Simulation summary

spinel cadmium thiochromite [Fd3̄m, #227] by WC => magnetization M 0.86 μB per atom [lab value: saturation moment per atom = 0.86 μB (spinel)]
Ni2AuAg [C2/m] by r2SCAN => magnetization M 0.31 μB per atom
MnZnCl₄ (manganese zinc chloride) [C2/m, #12], 2D slab, 1 layer by r2SCAN+rVV10 => magnetization M 0.83 μB per atom
FeNiB (iron nickel boride) [Fmmm, #69], (110) surface, 7.1 Å film by PBEsol => magnetization M 0.71 μB per atom
Sr₂ScRuO₆ (strontium scandium ruthenium oxide) [R3̄, #148] by PBE => magnetization M 0.30 μB per atom
TiBiRu₂O₆ (titanium bismuth ruthenium oxide) [R3, #146] by r2SCAN+rVV10 => magnetization M 0.10 μB per atom
L12 Fe₃Pd(111) slab, 6.5 Å film by PBE => magnetization M 2.27 μB per atom
modderite (cobalt monoarsenide), (001) surface, 5.9 Å film by PBE => magnetization M 0.00 μB per atom
CoCu3 [R-3m], (11-20) surface, 6.2 Å film by PBEsol => magnetization M 0.42 μB per atom
PtCoO₂ delafossite(112̄0) slab, 4.2 Å film by r2SCAN => magnetization M 0.29 μB per atom
1T-chromium ditelluride, 2D slab, 2 layers by LDA => magnetization M 0.83 μB per atom
CoPdNi [I4mm], (100) surface, 3.9 Å film by PBE => magnetization M 1.01 μB per atom
HfVN₂ (hafnium vanadium nitride) [P6̄m2, #187], (112̄0) surface, 8.9 Å film by PBEsol => magnetization M 0.17 μB per atom
Ta₂VMoO₆ (tantalum vanadium molybdenum oxide) [R3, #146] by PBEsol => magnetization M 0.26 μB per atom
iron ditelluride, (010) surface slab, about 9 Å thick, with Se for the outermost Te by PBEsol => magnetization M 0.26 μB per atom
Cu2Sb-type manganese aluminum germanide(100) slab [P4/nmm, #129], 3.8 Å film by PBEsol => magnetization M 0.97 μB per atom
VOCl, sheet by PBE => magnetization M 0.67 μB per atom
Heusler Ni₂MnIn by AM05 => magnetization M 1.06 μB per atom [lab value: saturation moment per atom = 1.1 μB]
CdMnBrCl₃, 2D slab by PBE => magnetization M 0.83 μB per atom
VC [P-6m2], (11-20) surface, 8.4 Å film by PBEsol => magnetization M 0.08 μB per atom
Pd5Ni [P-3m1] by LDA => magnetization M 0.31 μB per atom
L10 NiFe [P4/mmm], (110) surface, 5.2 Å film by WC => magnetization M 1.77 μB per atom
chromium sulfur bromide [Pmmn, #59], 2D slab, 1 layer by r2SCAN+rVV10 => magnetization M 1.00 μB per atom
dicobalt boride(101) slab [I4/mcm, #140], 4.8 Å film by PBEsol => magnetization M 0.68 μB per atom